[r2SCAN] Cl substituting for Ni at the coincidence interface of Si-terminated NiSi2(111) with Ta-terminated WC-type TaN(0001), most stable site, one solute atom per 0.88 nm², matched at 7:12 surface cells, rotated by 10.9°, TaN strained by -1% and -1% (remark: an idealized interface, with no sites tried inside the TaN): shortest Cl-Ta distance from the solute = 2.34 Å, shortest Cl-Si distance from the solute = 2.61 Å, shortest Cl-N distance from the solute = 3.08 Å, shortest Cl-Ni distance from the solute = 3.21 Å, Bader charge of the Cl solute = -0.82 e, Voronoi volume of the Cl solute = 16.1 Å³